- RhCoCdAl [F-43m]: LDA volume 13.5 Å³/atom